DFT-HSE06 predicts that interstitial H in GeSi7 (P-43m) (remark: further charges may be stable) has a (+/−) CTL above the VBM of 0.68 eV and a (+/−) CTL below the CBM of 0.29 eV.

DFT-HSE06 predicts that Te vacancy in BiSb3Te6 (R3m) (site 3a at 0 0 0.91) (remark: further charges may be stable) has a (2+/0) CTL above the VBM of 0.42 eV and a (2+/0) CTL below the CBM of 0.11 eV.

DFT-HSE06 gives F(O) in LuSeO3F (P21/m, monoclinic) (site 2e at 0.08 0.25 0.47) a (+/0) CTL above the VBM of 2.36 eV, a (+/0) CTL below the CBM of 3.05 eV, a (0/−) CTL above the VBM of 3.32 eV and a (0/−) CTL below the CBM of 2.09 eV.

r2SCAN+rVV10 with HSE06 band edges gives H(i) in Al3AgAs2Te2 (P-4m2, tetragonal) a (+/−) CTL above the VBM of 0.31 eV and a (+/−) CTL below the CBM of 1.22 eV.